DFT results

We ran rev-vdW-DF2 on Te<sub>2</sub>Se (No. 160) ((0001) in-plane biaxial strain of -1.2%) and found that its lowest optical phonon at the zone centre (negative if imaginary) is 91.96 cm⁻¹, its mean lattice thermal conductivity at 300 K is 3.464 W/(m K), its lattice thermal conductivity across the c axis at 300 K is 4.644 W/(m K), its lattice thermal conductivity along the c axis at 300 K is 1.104 W/(m K) and its mean lattice thermal conductivity at 300 K with a single isotope of each element is 3.505 W/(m K).